Calculated properties

EV93 gives Sr2Y2O2S3 [C2/m] a computed minimum direct band gap of 2.707 eV.
DFT-HSE06 predicts that Ba2Sr4N3H3 [C2/m] (+1.5% biaxial strain in the (010) plane, other dimensions held) has a computed minimum direct band gap of 2.605 eV, a strain energy of 2.463 meV atom⁻¹ and a mean biaxial stress (tension positive) of 1.231 GPa.
HSEsol predicts that Zr2TiS2Se4 [P3m1] (+2% biaxial strain in the (0001) plane, other dimensions held) has a computed minimum direct band gap of 0.902 eV.
DFT-HSE06 gives Pb3ZrTi2O9 [Pm] a computed minimum direct band gap of 3.545 eV.